DFT results

At the r2SCAN+U level, CdF16Mg3V4 [Imm2, no. 44] shows a formation energy from the elements of -3.24 eV/atom.
At the DFT-HSE06 level, LaInS2 [R-3m] shows a calculated energy band gap of 2.16 eV.
According to harmonic phonons (r2SCAN, with PBEsol+U's Born charges), Cl15Li31MnO8Se [P4mm, no. 99] has a lowest optical phonon frequency ω_opt(Γ) in r2SCAN (< 0 if imaginary) of -47 cm-1, a highest zone-centre mode frequency from r²SCAN, neglecting LO–TO splitting of 657 cm-1, a minimum r2SCAN phonon frequency at cell-doubling zone-boundary points (negative if imaginary) of -47 cm-1, a frequency of the leading phonon instability in r²SCAN (negative, 0 if no mode is unstable) of -47 cm-1 and a maximum phonon energy ħω_max (r²SCAN) of 657 cm-1.
At the the study of doping limits (r2SCAN, against HSE06's band edges) level, TlGaO2 [R32] shows a p-type pinning level E_pin − E_VBM of 0.38 eV, an n-type Fermi-level pinning position below the conduction band edge of 1.01 eV and a doping limit (lesser of n-type and p-type) of 0.38 eV.
At the DFT-HSE06 level, Mg6TiO8 [Cmcm] shows a V/N of 9.9 Å^3/atom.
At the DFT-r2SCAN level, the As6Co3NaNiSiZr6 (0001) surface [P3m1, no. 156] (NM calculation) shows a surface energy σ of 0.52 J/m^2.
According to DFT-r2SCAN, Al2NiPt6 [Fmmm, no. 69] has a V/N of 14.2 Å^3/atom.
At the r2SCAN+rVV10 level, Bi9La2O2Se7Sn [Cm, no. 8] shows a mass density of 7.84 g/cm^3, an energy above the lowest-energy combination of other phases of 120 meV per atom, an atomisation energy per atom of 3.73 eV/atom and a density of states at the Fermi level of 0.15 per eV per atom.
At the DFT-PBEsol level, Ga2IrLa3Y3 [P-62m, no. 189] shows a V/N of 26.7 Å^3/atom.
At the r2SCAN+rVV10 level, Mo3Te3Tl [P63/m, no. 176] shows a G of 25 GPa and an elastic modulus (E) of 63 GPa.
At the r2SCANh level, CaHgO24S6Sn2 [R3, no. 146] shows a formation energy from the elements of -1.57 eV/atom.
According to DFT-HSE06, Ba5Mo3S11 [Aem2, no. 39] has a calculated energy band gap of 1.03 eV.
At the r2SCAN+rVV10 level, AsN26Sb3 [P-1, no. 2] shows a V/N of 14.9 Å^3/atom.
At the r2SCAN+U level, CrFeO5P [Pnnm, no. 58] shows a maximum on-site magnetic moment of 3.35 μ_B, a saturation magnetic polarisation Js of 0.00 T and an energy by which FM order is favored over the best competing order of -50 meV per magnetic atom.
According to an estimate of Ce³⁺'s light (r2SCAN+U ΔSCF and a learned potential's force constants, scaled to measurement), Ba4SrH4(CN2)3 [P4/mbm, no. 127] has an estimated Ce³⁺ 5d→4f emission energy of 1.49 eV.
According to HSEsol, P3RbThZr [P21/m, no. 11] has a formation energy from the elements of -1.16 eV/atom.
At the DFT-r2SCAN level, Ca3ZnC [Pm-3m] shows a formation energy from the elements of 0.10 eV/atom.
At the the study of adsorption in HSE06 (starting from r2SCAN's structures) level, the HfHgO3 (10-1) surface [P-1, no. 2] shows an E_ads of OH (HSE06) of 1.96 eV.
According to DFT-r2SCAN, Ge6Tc7Zr4 [Im-3m, no. 229] has a V/N of 16.3 Å^3/atom.
According to the study of adsorption in HSE06 (starting from r2SCAN+rVV10's structures), the Cl6CuNaRe (101) surface [P21, no. 4] (slab: large) has an E_ads of CO (HSE06) of -0.64 eV.
According to DFT-r2SCAN, the (11-20) surface of ScTaMnCo3 [R3m] has a surface energy σ of 2.35 J/m^2.
At the DFT-r2SCAN level, the Al8O14Sn (001) surface [C2/m, no. 12] (on: cation) shows an Ead of NH3 on a metal(loid) cation of -1.86 eV.
At the r2SCAN+rVV10 level, O12Rb4Si5 [P-4, no. 81] shows a mass density of 3.34 g/cm^3, an energy above the lowest-energy combination of other phases of 70 meV per atom and an atomisation energy per atom of 5.68 eV/atom.
At the RPBE level, the Pt2RhSn3Sr3 (11-21) surface [P-62m, no. 189] (slab: large) shows a H adsorption energy (RPBE) of -0.24 eV, a RPBE Ead(CH3) of 0.83 eV and a ΔE_H* − ΔE_CH3* from RPBE of -1.07 eV.